Computed values

Compound, Symmetry, Method, Electron effective mass m* [m_e]
Ca5Sb2As2, #64, r²SCAN+rVV10, 0.65
RuFrS2, #71, r²SCAN+rVV10, 2.70
MoRb2Cl6, #166, r²SCAN+U+rVV10, 6.10
TlNa4Br5, #71, r²SCAN+rVV10, 1.10
Mg5VO6, C2/m, r²SCAN+U, 0.38
BaAsH, #11, r²SCAN+rVV10, 0.43
BiSr2K3O6, #12, r2SCAN, 0.58
La2Se3, R-3c, r²SCAN+rVV10, 1.40